{"formula": "SiC", "sg": "P6_3mc", "case": "chlorine on the carbon sublattice at a threading edge dislocation with b = 1/3⟨11-20⟩, 4H, Burgers vector b = 1/3⟨11-20⟩, dislocation line ∥ [0001], (1-100) glide plane, most stable core found, one defect every 10.1 Å along the dislocation", "xc": "HSE06 on r²SCAN geometries", "remark": "not checked against measurements", "0/-1 charge-state transition energy in the bulk crystal, away from the dislocation, referenced to the bulk valence band edge [eV]": 2.80}